Q: What does RPBE give for an In-vacancy complex (In_Cu–V_Cu) in copper (in the most stable geometry along its diffusion pathway) (remark: the same calculation in PBEsol missed its lab check)?
A: The lowest principal value of the force dipole tensor (positive when it dilates the crystal) is 2.7 eV, the second-largest principal component of the elastic dipole tensor (positive if the defect expands the lattice) is 4.9 eV and the largest eigenvalue of the defect force-dipole tensor (positive when the defect expands the lattice) is 5.7 eV.